{"formula": "AgNiFeF6", "sg": "P42nm", "xc": "PBE+U", "magnetic moment [μB per atom]": 0.33}
{"formula": "PdNi₉Al₂", "sg": "P4/mmm", "xc": "DFT-LDA", "magnetic moment [μB per atom]": 0.20}
{"formula": "La₂NiSiO₆", "sg": "P4/mmm", "case": "at p = 3 GPa", "xc": "GGA-PBEsol", "remark": "not the ground state", "magnetic moment [μB per atom]": 0.05}
{"formula": "Ba4Mg3CoF16", "sg": "Cm", "xc": "r²SCAN", "magnetic moment [μB per atom]": 0.12}